Simulation summary

## Si3H8* dissociation to SiH3SiH2* and SiH3* on the Si-terminated NbSi2(10-12) surface at a precoverage of 5.2 I nm⁻², slab cell with a surface area of 1.53 nm²
r²SCAN+rVV10//rev-vdW-DF2 results
remark: the same calculation in rev-vdW-DF2 missed its lab check on clean surfaces' barriers; the layer rearranges into a higher form than its reference, and a lower one may exist; an adsorbed state may be short-lived; DFT didn't follow the whole path
reverse barrier referenced to the products adsorbed separately: 1.98 eV

## pristine (10-10) surface of wurtzite ZnO, ordered monolayer of the thiol C12H23F3S (R-SH → RS* + H*, R = 12,12,12-trifluorododecyl, H* on a surface anion), surface density 3.98 molecules per nm², 2 in each cell
r²SCAN+rVV10 on rev-vdW-DF2 geometries results
remark: this kind of calculation missed its lab check; such changes were mostly too negative
work function change upon coating (vacuum level shift, no band bending): 0.86 eV

## A-type La2O3, N–Hf complex (NO–HfLa), charge +1, spin 1/2, on the O site with 6 La at a mean 2.73 Å, about C1 symmetry, nucleus: La with 6 O at 2.36 to 2.77 Å and 1 N at 2.65 Å, 2.65 Å from the atom with the most spin
r²SCAN on HSE06 geometries results
remark: this charge is never the stable one; the isotropic part lacks core polarization
¹³⁹La Fermi contact hyperfine coupling: 160 MHz
anisotropic ¹³⁹La hyperfine coupling constant b (A∥ = a + 2b): 41.7 MHz

## hydroxylated m-ZrO2(-111) at a bridging OH coverage of 4.5 nm⁻², N atom (in C6H16HfN2; bonded to 2 C and Hf, and to Zr of the surface) of the adsorbed product of the step O-H* + O-Hf(NEtMe)3* → (O)2Hf(NEtMe)2* + HNEtMe (earlier: Hf(NEtMe)4 binds at O-H and loses NEtMe as HNEtMe), coverage 0.75 × 10¹⁴ cm⁻²
r²SCAN ΔSCF on r²SCAN+rVV10 geometries results
remark: its lab check passed, but had no case like this; the product may have lower forms
N 1s BE (vs. E_vac of the adsorbate-free surface, one-point calibration to experiment): 402.45 eV

## HfO2(-111) (monoclinic, hydroxylated, 2.3 terminal OH nm⁻² + 2.3 bridging OH nm⁻²), Br atom (in Br3Si; bonded to Si, and to Hf of the surface; one of 2 alike) of reacted SiBr4 (split into Br3Si (on Hf and O) and Br (on Hf)), coverage 0.76 × 10¹⁴ cm⁻²
r²SCAN ΔSCF on r²SCAN+rVV10 geometries results
remark: its lab check passed, but had no case like this; other products may be lower
Br 3d5/2 BE (vs. E_vac of the adsorbate-free surface, one-point calibration to experiment): 74.71 eV

## amorphous ternary oxide containing indium and zinc in a mole ratio of 1 to 2, Zn atom (neighbours O at 1.94, 2.02, 2.03, 2.06 and 2.29 Å; nearest metal Zn at 2.97 Å; 2.92 Å from the defect) at interstitial H (charge +1; as a hydroxyl; nearest metals Zn at 2.3 Å, Zn at 2.5 Å, In at 2.7 Å, In at 2.7 Å and In at 2.7 Å)
LAK on r²SCAN geometries results
remark: such values missed their lab check; a learned potential made the glass; the sign means little, as η is near 1
QCC C_Q for Zn-67: -12.9 MHz
η (EFG): 0.98

## CdTe (F-43m) with As on 6.25% of the Te sites (9.0×10²⁰ cm⁻³), periodic array of neutral dopants, at the undoped r2SCAN+rVV10 lattice, no spin-orbit coupling
r2SCAN meta-GGA results
remark: not checked against measurements
dopant-induced VB edge shift (host-core reference): 0.119 eV
valence-band-edge spectral weight after doping: 94 %
atom-projected weight of As at the valence band edge E_V: 8.2 %
conduction-band shift ΔE_c relative to the undoped crystal, aligned at the host cores: 0.024 eV
unfolded spectral weight of the conduction band minimum: 100 %
proportion of the CBM wavefunction residing on As: 3.0 %

## polar orthorhombic (Pca21) Hf0.5Zr0.5O2 with uncompensated vacancies on 3.12% of the O sites, (001) film at -2% biaxial strain, one quasi-random Hf16Zr16O62 cell, uniform polarization reversal with oxygen crossing the cation planes, through Pbcm
r²SCAN+rVV10 results
remark: not checked against measurements
ferroelectric switching barrier: 118.3 meV per formula unit
energy of the polarization-reversed state with respect to the starting state, for a fixed dopant arrangement: 1.6 meV per formula unit
spontaneous polarisation along c, taken as half the switched charge: 64.8 μC cm⁻²

## ordered In0.25Al0.75As [P-43m], Er substitutional on Al (ErAl), ordered alloy
HSE06 hybrid DFT results
r_min(Er–As), charge state q = 0: 2.73 Å
Er displacement from the ideal lattice site, charge state 0: 0.03 Å

## bixbyite In2O3 [Ia-3], Zn–Ga complex (ZnIn–GaIn), charge 0, spin 1/2, on the In site with 6 O at a mean 2.18 Å and the In site with 6 O at a mean 2.19 Å, about C1 symmetry, nucleus: Zn with 5 O at 2.00 to 2.30 Å, part of the defect, 2.66 Å from the atom with the most spin
HSE06 hybrid DFT results
remark: a lower, rearranged state exists
eQV_zz/h (⁶⁷Zn): -17.1 MHz
quadrupole asymmetry parameter: 0.78
N↑ − N↓ in the atom's Voronoi cell: 0.001 electrons
spin-up minus spin-down s occupation in the atom's PAW sphere: -0.004 electrons
atomic p spin population ρ_p (PAW sphere): -0.004 electrons
N_d↑ − N_d↓ in the atom's PAW sphere: 0.010 electrons

## bare (110)-oriented RuO2 surface, ordered monolayer of the sulfonic acid C4H10O3S (R-SO3H → RSO3* + H*, R = butyl, H* on a surface anion), surface density 5.1 molecules per nm², 2 in each cell
optB88-vdW on rev-vdW-DF2 geometries results
remark: not checked against measurements; r2SCAN+rVV10's magnetism here may be an artefact; not every molecule is bonded to the surface; without spin, though the layer may be magnetic
reaction energy per molecule relative to the uncoated surface and gas-phase molecules (negative = favorable): -2.39 eV

## ordered Hf0.5Zr0.5O2 [Pc], Ta–Si complex (TaHf–SiHf), polar orthorhombic phase, Hf and Zr in alternate (001) planes, charge -1, atom: O with 1 Ta at 1.93 Å, 2 Zr at 2.12 to 2.22 Å and 1 O at 2.44 Å, 1.9 Å from the defect
r2SCAN meta-GGA results
ground-state q_Bader(O): -1.26 e
Bader charge difference Δq of O (defective minus pristine crystal): 0.08 e

## adsorbate-free Ta(110) surface, ordered monolayer of the sulfonic acid C4H10O3S (R-SO3H → RSO3* + ½ H2, R = butyl), surface density 4.35 molecules per nm², 1 in each cell
rev-vdW-DF2 results
remark: this kind of calculation missed its lab check
monolayer thickness (top atom of the uncoated surface to top atom of the molecules, excluding H): 7.2 Å

## GaN(10-10) with all outermost Ga and N atoms singly capped by F and H respectively, etch step *GaF + *NH + HF(g) → *GaF-F + *NH-H (HF splitting its H-F bond over GaF and NH), A_cell = 0.99 nm²
r²SCAN+rVV10 results
remark: not checked against measurements
E_ads = E(surface + reactant) − E(surface) − E(reactant): -0.63 eV
reaction energy ΔE_r (product relative to isolated reactants): 0.71 eV

## TaN [P-62m], vacancy-mediated migration of Rh, replacing tantalum, with a tantalum-site vacancy as its partner
r2SCAN meta-GGA results
remark: this method missed its lab check; may not be converged with the cell's size
activation energy of diffusion at a fixed vacancy concentration: 3.50 eV

## dehydroxylated α-quartz SiO2(0001) with siloxane bridges, etch step (*O)2SiF2 + HCl(g) → (*O)SiClF2 + *OH (HCl breaking the Si-O back bond; once the site has reacted with 2 HF), A_cell = 1.44 nm²
transition-state theory on HSE06-D3(BJ)//r²SCAN+rVV10 results
remark: r2SCAN+rVV10 missed its lab check on barriers
log10 of the elementary-step rate per free surface site in s⁻¹ from the gas at p = 1 Torr and T = 25 °C: -15.1
log10 of the elementary-step rate per free surface site in s⁻¹ from the gas at p = 1 Torr and T = 250 °C: -7.7
log10 of the elementary-step rate per free surface site in s⁻¹ from the gas at p = 1 Torr and T = 600 °C: -3.7
log10(k/s⁻¹) for barrier crossing from the adsorbed state at 25 °C: -9.6
log10(k/s⁻¹) for barrier crossing from the adsorbed state at 250 °C: -0.8

## atomic I adsorbed on Ru(0001) precovered with 1.9 chd per nm², 1.59 nm² cell, chd: 1,3-cyclohexadiene
RPBE//rev-vdW-DF2 results
remark: the same calculation in rev-vdW-DF2 missed its lab check on clean surfaces
binding energy to the surface (negative if bound): -2.73 eV

## amorphous mixed oxide of indium, gallium and zinc in the atomic proportions 1:1:4, In atom (bonded to 5 O; 3.97 Å from the defect) at an O vacancy holding one H (charge -1; as H on metal; the missing O was bonded to 1 Ga and 2 Zn; nearest metals Ga at 1.6 Å, Zn at 1.7 Å, Zn at 2.3 Å, Zn at 3.1 Å and Zn at 3.2 Å)
r2SCAN meta-GGA results
remark: not checked against measurements; a learned potential made the glass; metals trap two of the electrons, and in HSE06 such forms are almost never as stable as charge +1; without the cell's charged background, about 0.2 eV higher per unit of positive charge; with the core hole its sign may differ
In 1s binding energy shift in the initial-state approximation, relative to the In mean in the pristine film: -0.05 eV
In 1s binding energy shift without final-state effects, relative to the same atom in the absence of the defect: 0.02 eV

## AuAl2 [Fm-3m], Ta substitutional on Al (TaAl), element-rich limits at μ_i = μ_i(pure element) or where a vacancy formation energy reaches zero, other compounds neglected
PBEsol on r²SCAN geometries results
remark: not checked against measurements
dissolution energy of Ta from bulk Ta (Au-rich): 1.31 eV
dissolution energy of Ta from bulk Ta (Al-rich): 1.99 eV

## second reaction intermediate for cleavage of the Si–N bond in Si(NH2)3-NH2 (silicon nitride cluster model) by OH⁻ in aqueous solution, 4 further explicit waters, etchant at 1 mol/L, associative path; at this point: adduct
ωB97M-V/SMD//B3LYP-D4 results
Wiberg bond index (WBI) for the Si-N bond to the departing group: 0.39
IAO charge on the central Si atom: 1.72 e
IAO-derived partial atomic charge on the N being displaced: -0.78 e
Wiberg bond index (WBI) for the new Si-O bond: 0.58

## reaction CHOH* → CH* + OH* on Al-terminated D0₂₃-ZrAl3(110)
rev-vdW-DF2 results
remark: this method missed its lab check
activation energy from the adsorbed reactant: 0.17 eV

## HfSiO4 [I41/amd], vacancy of O next to interstitial H, charge +1, atom: Si with 1 H at 1.52 Å and 3 O at 1.61 Å, 1.5 Å from the defect
HSE06 ΔSCF on r²SCAN geometries results
remark: such values missed their lab check; the H fills the vacancy; the frozen core may make Si's shifts 10 to 20% too large
binding-energy shift of the Si 2p photoemission peak from its position in the defect-free material: 0.45 eV

## bare CoSi2(111) slab whose topmost trilayer is Si–Co–Si, I atom (bonded to Si, and to Co of the surface) of intact adsorbed SiI4, coverage 0.91 × 10¹⁴ cm⁻²
RPBE ΔSCF on r²SCAN+rVV10 geometries results
remark: its lab check passed, but had no case like this; at best metastable, as a reacted form is lower
I 3d5/2 BE (vs. E_F, one-point calibration to experiment): 620.09 eV

## an O vacancy near the interface of Al2O3 on In0.5Ga0.5As(110), 2.5 Å into the amorphous Al2O3 from interface 2, the lower (110) face of In0.5Ga0.5As against Al2O3, at a site bonded to 3 Al, Fermi level at the VBM of In0.5Ga0.5As, against O2 molecules
HISS results
remark: one site in one model; includes a wider rearrangement of the stack; not converged with the cell's size; a lower structure may be missing; not checked against measurements
defect formation energy in charge state +2: 5.25 eV

## O at an interstitial site in amorphous In-Ga-Zn oxide (In:Ga:Zn = 10:1:1 at. ratio), charge 0, as a peroxide ion, with O bonded to In at 2.17 Å, In at 2.21 Å, and O bonded to In at 2.16 Å, In at 2.24 Å
r2SCAN meta-GGA results
remark: a learned potential made the glass
length of the O-O bond: 1.483 Å
highest local vibrational mode frequency of the defect (harmonic, frozen host): 859 1/cm
average net Bader charge on that O: -0.69 e

## B at the Cu/TiN coincidence phase boundary with (111) planes facing each other and Ti-terminated TiN, area per solute 0.66 nm², supercell with 4:3 surface cells, rotation angle 30°, in-plane strains in TiN of -2.4% and -2.4%
r2SCAN meta-GGA results
remark: not checked against measurements; an idealized interface, with no sites tried inside the TiN
segregation energy at the most stable site, relative to an interstitial site in bulk Cu (negative = favorable segregation): -1.38 eV

## NbN [P-6m2], Cd substitutional on Nb (CdNb)
optB86b-vdW on r²SCAN geometries results
remark: not checked against measurements; a structure wasn't relaxed in its final electronic state
solution energy of Cd relative to bulk Cd and bulk Nb: 5.17 eV

## amorphous ternary oxide containing indium and gallium in a mole ratio of 2 to 1, O atom (neighbours Ga at 1.91 Å (which has 4 O), Ga at 1.98 Å (5 O), In at 2.28 Å (6 O), In at 2.32 Å (6 O)), sample 7, generated by quenching, no defect introduced
HSE06 ΔSCF on r²SCAN geometries results
remark: not checked against measurements; a learned potential made the glass
O 1s chemical shift in binding energy, referenced to the average of all O sites in the defect-free film: 0.77 eV

## sapphire (Al2O3), N–Mg complex (NO–MgAl), charge 0, spin 1, about C1 symmetry, nucleus: O with 3 Al at 1.83 to 1.94 Å and 1 Mg at 2.07 Å, 2.7 Å from the atom with the most spin
HSE06 hybrid DFT results
principal component of A(¹⁷O) with the smallest absolute value: -0.90 MHz
¹⁷O principal hyperfine coupling constant (middle by magnitude): -0.93 MHz
¹⁷O principal hyperfine coupling constant (largest in magnitude): -16.0 MHz
core-polarisation term of the isotropic ¹⁷O HFCC: 3.86 MHz

## interstitial B at the metastable form of the coincidence interface of tetragonal MoSi2(110) with O-terminated α-quartz SiO2(0001), area per solute 1.59 nm², supercell with 9:7 surface cells, rotation angle 19°, in-plane strains in SiO2 of 4.4% and 4%
DFT (PBEsol) results
remark: not checked against measurements; an idealized interface, with no sites tried inside the SiO2; the partner has distorted; the clean interface may be only metastable
ground-state-site segregation energy from an interstitial site in bulk MoSi2 (negative if energetically favourable): -2.05 eV

## bromine-modified silicon (100) (starting surface: clean, p(2×2) asymmetric dimers, amount added: 10.2 atoms/nm²), recoil ejection of Br from the surface, kick along the outward normal to the Br atom, which has 1 Br-Si bond to the surface and is outermost, 1.18 nm² cell at 0 K, one trajectory after a recoil of 3.014 eV, the departing fragment being the kicked atoms with any ligands that hung on them, less any that have broken away
r²SCAN molecular dynamics results
local magnetic moment of the ejected fragment (atomic spheres) at 21.94 fs: 0.00 μ_B
local magnetic moment of the ejected fragment (atomic spheres) at 41.2 fs: 0.00 μ_B
local magnetic moment of the ejected fragment (atomic spheres) at 72.99 fs: 0.00 μ_B
local magnetic moment of the ejected fragment (atomic spheres) at 112.74 fs: 0.00 μ_B
local magnetic moment of the ejected fragment (atomic spheres) at 220.06 fs: 0.06 μ_B
local magnetic moment of the ejected fragment (atomic spheres) at 295.57 fs: 0.08 μ_B

## Pt atom dissolved interstitially in amorphous Al2O3, in charge state 0, mean value across supercells
r2SCAN meta-GGA results
remark: not checked against measurements; a learned potential made the glass
diffusion barrier for 10 Å of travel starting at the global-minimum site: 3.28 eV